{"formula": "free-standing (111) slab of monoclinic (P21/c) Hf0.5Zr0.5O2 with 10 cation layers", "case": "clean surfaces, Hf and Zr occupying alternate lattice planes", "xc": "r²SCAN+rVV10", "remark": "not checked against measurements", "interlayer spacing between cation layers 7 and 8 (numbered from the surface with the higher vacuum level) [angstrom]": 2.828, "interlayer spacing between cation layers 8 and 9 (numbered from the surface with the higher vacuum level) [angstrom]": 2.829, "interlayer spacing between cation layers 9 and 10 (numbered from the surface with the higher vacuum level) [angstrom]": 2.819}
{"formula": "otherwise clean 2×1-reconstructed Si(001) with the first atom's dimer partner replaced by one Ga atom", "case": "reaction Cl* + H* → HCl(g) (recombinative desorption) at neighbouring atoms of two dimers in one row (Si-Cl and Si-H), 2.36 nm² supercell", "xc": "r²SCAN+rVV10", "remark": "this method missed its lab check on barriers", "activation energy barrier (Ea) [eV]": 2.74, "ΔE‡_rev (adsorbed products) [eV]": 0.28, "overall energy barrier including desorption (largest rise from any state to a later one) [eV]": 2.88}
{"formula": "trigonal NV2", "sg": "P-31m", "case": "Cu diffusing by the vacancy mechanism, on the V sublattice, in a pair with one V vacancy", "xc": "optB86b-vdW on r²SCAN geometries", "remark": "not checked against measurements", "solute–vacancy binding energy (positive = attractive) [eV]": 0.31}
{"formula": "amorphous multicomponent oxide with In, Ga and Zn cations in a mole ratio of 2:1:3", "case": "In atom (with a share of the trapped electrons; neighbours O at 2.07, 2.19, 2.24 and 2.34 Å; nearest metal In at 2.98 Å; 3.42 Å from the defect) at an O vacancy holding one H (charge -1; as H on metal; the missing O was bonded to 2 In and 1 Zn; nearest metals Zn at 1.8 Å, In at 2.1 Å, In at 2.3 Å, In at 3.3 Å and In at 3.4 Å)", "xc": "HSE06 ΔSCF on r²SCAN geometries", "remark": "not checked against measurements; a learned potential made the glass; metals trap two of the electrons, and in HSE06 such forms are almost never as stable as charge +1; includes a lasting rearrangement of the glass; without the cell's charged background, about 0.2 eV higher per unit of positive charge", "In 3d XPS binding energy shift vs. the mean over In atoms in the defect-free film [eV]": -0.37}
{"formula": "I(ads) on Co(0001)", "xc": "optB88-vdW//rev-vdW-DF2", "remark": "the same calculation in rev-vdW-DF2 missed its lab check on binding energies", "harmonic-oscillator adsorption free energy at 10 Pa, 200 °C [eV]": -2.21, "harmonic-oscillator adsorption free energy at 10 Pa, 300 °C [eV]": -2.00, "harmonic-oscillator adsorption free energy at 10 Pa, 400 °C [eV]": -1.80}
{"formula": "CH3CH2CH2 adsorbed on Al/Co-terminated CoAl(110)", "xc": "optB88-vdW//rev-vdW-DF2", "remark": "the same calculation in rev-vdW-DF2 missed its lab check", "energy of formation from CH4(g) and H2(g) [eV]": 1.54}
{"formula": "amorphous In-Ga-Zn oxide (In:Ga:Zn = 5:1:6)", "case": "O atom (bonded to 2 In and 1 Zn; 2.56 Å from the defect) at interstitial H (charge -1; as H on metal; nearest metals In at 2.1 Å, In at 2.2 Å, In at 2.2 Å, In at 2.9 Å and Zn at 2.9 Å)", "xc": "DFT-r2SCAN", "remark": "not checked against measurements; a learned potential made the glass; usually not the lowest form at this charge; without the cell's charged background, about 0.2 eV higher per unit of positive charge; with the core hole its sign may differ", "initial-state O 1s core-level shift (CLS) from the mean O binding energy in the defect-free film [eV]": -0.23, "ΔEB(O 1s, initial state) with respect to the same site in the defect-free cell [eV]": -0.18}
{"formula": "gaseous Ru(CO)2(N2)", "case": "name: dicarbonyl(dinitrogen)ruthenium", "xc": "ωB97M-V without VV10//ωB97X-D3(BJ)", "molecular dipole moment [D]": 3.80}